First-principles data

At the rVV10 level, C₈H₃₂B₆CrO₂ [P2₁/c] (P = 6 GPa) (remark: not the ground state; doubtful: the run may have ended in a false, metastable or unconverged electronic or spin state) shows a harmonic mean of the directional hole effective masses of 7.629 mₑ.

According to r²SCAN, ordered Ga₀.₆Al₀.₄As [I4̄m2] (+3% uniaxial strain parallel to [100]) has a harmonic mean of the directional hole effective masses of 0.175 mₑ, an energy relative to the unstrained structure of 7.232 meV atom⁻¹ and a longitudinal stress in uniaxial tension (+) or compression (−) of 3.385 GPa.

According to HSE, cubic SnSrO₃ (+3% biaxial (111) strain at constant perpendicular cell length) (remark: doubtful) has a harmonic mean of the directional hole effective masses of 1.034 mₑ.

According to optPBE-vdW, ordered GeSe₀.₇₅Te₀.₂₅ [Pm] (-0.8% uniaxial strain parallel to [010]) has a harmonic mean of the directional hole effective masses of 0.452 mₑ, an energy relative to the unstrained structure of 0.227 meV atom⁻¹ and a longitudinal stress in uniaxial tension (+) or compression (−) of -0.320 GPa.

At the GGA-PBEsol level, Zn₃Mg₂S₂O₃ [P1] shows a harmonic mean of the directional hole effective masses of 0.634 mₑ.

According to r²SCAN, InLuH₄F₂ [I4/mmm] (remark: doubtful) has a harmonic mean of the directional hole effective masses of 0.501 mₑ.

According to GGA-PBEsol, MgPb₅Se₃Te₃ [P3m1] (remark: doubtful: the gap is so narrow that the bands may be inverted) has a harmonic mean of the directional hole effective masses of 0.130 mₑ.

According to r²SCAN, MoY₂O₆ [Aea2] (lattice fixed to that of Bi₂MoO₆) (remark: doubtful) has a harmonic mean of the directional hole effective masses of 1.732 mₑ.

According to DFT-LDA, CH₄N₂Se [Pmc2₁] has a harmonic mean of the directional hole effective masses of 1.042 mₑ.

According to HSE06+D3, C₇H₅P [Pc] (remark: doubtful) has a harmonic mean of the directional hole effective masses of 2.768 mₑ.

At the r²SCAN+D3(BJ) level, ordered In₀.₈₇₅Ga₀.₁₂₅Se₀.₅S₀.₅ [P3m1] (-1.5% uniaxial strain parallel to [0001]) shows a harmonic mean of the directional hole effective masses of 0.294 mₑ, an energy relative to the unstrained structure of 0.721 meV atom⁻¹ and a longitudinal stress in uniaxial tension (+) or compression (−) of -0.530 GPa.

At the r²SCAN+D3(BJ) level, CH₇N₇O₄ [Pc] (P = 4 GPa) (remark: doubtful) shows a harmonic mean of the directional hole effective masses of 4.840 mₑ.

At the rev-vdW-DF2 level, Se₂S [P2₁] (P = 2 GPa) (remark: doubtful) shows a harmonic mean of the directional hole effective masses of 0.472 mₑ.

According to HSE06+D3(BJ), C₉H₅N [P1̄] (P = 1.5 GPa) (remark: doubtful) has a harmonic mean of the directional hole effective masses of 3.471 mₑ.

According to HSE, ZnNa₂Br₄ [Cmmm] (+2% biaxial (001) strain at constant perpendicular cell length) (remark: doubtful) has a harmonic mean of the directional hole effective masses of 1.206 mₑ.

At the GGA-PBEsol level, ordered Cs₀.₅Rb₀.₅BrF₂ [R3̄m] shows a harmonic mean of the directional hole effective masses of 2.268 mₑ, a GH of 5.89 GPa, a Hill Young's modulus EH of 15.97 GPa, an elastic stiffness c11 of 20.87 GPa and an elastic stiffness c12 of 13.81 GPa.

At the r²SCAN+D3(BJ)-ATM level, C4H6N4O3S2 [P-1] (at 6 GPa) (remark: doubtful) shows a harmonic mean of the directional hole effective masses of 4.037 mₑ.

At the GLLB-SC level, Hf2TiSiO8 [P2/m] (at 6 GPa) shows a harmonic mean of the directional hole effective masses of 2.147 mₑ.

At the rSCAN level, wurtzite CdS [P6₃mc] (+2% biaxial (101̄0) strain at constant perpendicular cell length) shows a harmonic mean of the directional hole effective masses of 0.387 mₑ. When unstrained CdS (P63mc) is measured, the hole mass is 0.8 m_e (density-of-states).

According to HSE06+D3, Si2H8N2 [P21/c] (at 2 GPa) (remark: doubtful) has a harmonic mean of the directional hole effective masses of 2.581 mₑ.

According to r²SCAN+D3(BJ), Ga₄In₂TeS₃Se₂ [Cm] (sheared by +3% between the [010] and [001] axes) has a harmonic mean of the directional hole effective masses of 0.822 mₑ, an energy relative to the unstrained structure of 0.717 meV atom⁻¹ and a shearing stress of 0.309 GPa.

According to r²SCAN, InS [Pnnm] (sheared by +1.5% between the [010] and [001] axes) has a harmonic mean of the directional hole effective masses of 0.555 mₑ, an energy relative to the unstrained structure of 0.319 meV atom⁻¹ and a shearing stress of 0.275 GPa.

At the r²SCAN level, Y₂MgO₄ [Cmce] (remark: doubtful) shows a harmonic mean of the directional hole effective masses of 1.758 mₑ.

According to HSE, beta-WO₃ [Pbcn] (P = 12 GPa) (remark: doubtful: the result may have an error that comes from the set-up or the analysis) has a harmonic mean of the directional hole effective masses of 3.072 mₑ.